First-principles data

Formula & Case & Theory & Remark & Result \\
\hline
amorphous SiO$_{2}$ surface with 1.4 free OH/nm² & etch step (*O)SiF3 + HF(g) + H2O(g) → *OH + H2O(g) + SiF4(g) (HF breaking the last Si-O back bond, with H2O as the proton's relay; once the site has reacted with 2 HF), Si site with initial Si-F bond lengths of 1.56, 1.57 and 1.58 Å and Si-O of 1.59 Å, cleavage of the 1.59 Å bond, 1.45 nm² surface cell & r²SCAN+rVV10 & one patch of a glass that a learned potential made; one site of one small amorphous model; the saddle covers only a later part of the step; the surface is metastable, as it has a lower form; charges from the smooth valence density & atoms-in-molecules charge on the reacting silicon atom in the transition structure 3.29 e; atoms-in-molecules charge on the reacting fluorine atom in the transition structure -0.84 e \\
clean β-Si$_{3}$N$_{4}$(0001) & etch step CF4(g) → CF2 (on 1 N) + 2 F (each on 1 Si) (CF4 breaking its C-F bond), 1.50 nm^2 surface supercell & r²SCAN+rVV10 & the surface is metastable, as it has a lower form & q$_{TS}$(Si) of the reacting atom (Bader) 3.05 e; q$_{TS}$(N) of the reacting atom (Bader) -2.26 e; q$_{TS}$(C) of the reacting atom (Bader) 2.38 e; q$_{TS}$(F) of the reacting atom (Bader) -0.85 e \\